According to r²SCAN+rVV10 with HSE06 band edges, Pb_Tl in TlAgTe (Pnma) has a (+1/0) charge transition level above the VBM of 1.08 eV and a (+1/0) charge transition level below the CBM of 0.00 eV.
According to r²SCAN+rVV10 with HSE06 band edges, N_Te in Sr3TeS2 (Immm) has a (+1/0) charge transition level above the VBM of 0.23 eV, a (+1/0) charge transition level below the CBM of 2.41 eV, a (0/-1) charge transition level above the VBM of 1.14 eV and a (0/-1) charge transition level below the CBM of 1.51 eV.
At the DD-RSH-CAM level, Sm on Ag's site in Ag3AuSe2 (I4132) (remark: further charges may be stable; 4f levels left out) shows a (+2/+1) charge transition level above the VBM of 0.91 eV, a (+2/+1) charge transition level below the CBM of 0.03 eV, a (+1/0) charge transition level above the VBM of 0.94 eV and a (+1/0) charge transition level below the CBM of 0.00 eV.
At the r2SCAN meta-GGA level, the (100) surface of BaCu(SeO3)2 (C2/c) (ending in O over Se) shows a position of filled surface states above the valence band edge of 0.14 eV and a scalar surface stress ½ Tr f (positive if tensile) of 0.3 N/m.
According to r²SCAN with HSE06 band edges, Zn_Cu in Na2Cu4S3 (C2/m) (site 4i at 0.09 0 0.01, in the growth that favours it most) (remark: further charges may be stable) has a defect formation energy at the valence band maximum (q = +1) of 0.77 eV and a defect formation energy at the valence band maximum (q = -1) of 2.01 eV.
At the r2SCAN meta-GGA level, the (110) surface of Pb2ZrTiO6 (P4mm) (ending in half a plane of Pb2O2 over ZrTiO4, from the bulk band edges) shows an electron affinity (EA) of 3.0 eV.
According to PBE0, W on Hf's site next to a vacancy of O in monoclinic HfO2 (P21/c) (remark: some electrons of W_Hf–v_O(-3) may be the host's own) has a binding energy for W_Hf⁻¹ + V_O⁻² ⇌ (W_Hf–V_O)⁻³ (positive means attraction) of 2.22 eV.
According to HSE06 hybrid DFT, a Ba2SrO3(10-11) slab (P-3m1) (terminated by half a plane of O over Ba, O and Sr, from the bulk band edges) has an electron affinity (EA) of 0.5 eV.
At the r2SCAN meta-GGA level, an Y9In3N2(10-10) slab (P-3m1) (terminated by half a plane of YIn over 2 Y) shows an E_surf of 1.2 J m-2.
At the HSE06 hybrid DFT level, Pr_Mg in Mg3WN4 (Pmn2_1) (site 2a at 0 0.16 0) (remark: 4f levels left out) shows a (+1/0) charge transition level above the VBM of 3.74 eV, a (+1/0) charge transition level below the CBM of 1.08 eV, a (0/-1) charge transition level above the VBM of 4.27 eV and a (0/-1) charge transition level below the CBM of 0.56 eV.
At the r2SCAN meta-GGA level, a Cs(111) slab (Fm-3m) (terminated by Cs over Cs) shows an electron work function of 2.1 eV. When Cs (bcc, Im-3m) is measured, the work function is 1.9 eV (single crystal, (111) face).
At the r²SCAN with HSE06 band edges level, Cl_O in ZnSc2O4 spinel shows a (+1/0) charge transition level above the VBM of 4.85 eV and a (+1/0) charge transition level below the CBM of 0.03 eV.